DFT results

Within r2SCAN+D3(BJ)-ATM, ordered Y3Au2Al0.5Ga0.5 [No. 47] is found to have a DOS within ~0.4 eV of E_F of 0.521 states/eV per atom and an energy relative to the I4/mmm ordering of -3.603 meV per atom.
Within r2SCAN, paramontroseite VO2 (+2% uniaxial strain parallel to [001]) is found to have a DOS within ~0.4 eV of E_F of 0.420 states/eV per atom, a spin polarization around the Fermi energy of 99.94 %, a maximum atom-resolved spin moment of 0.850 μB, an elastic strain energy of 1.175 meV per atom and an applied uniaxial stress (σ > 0 for tension) of 1.792 GPa.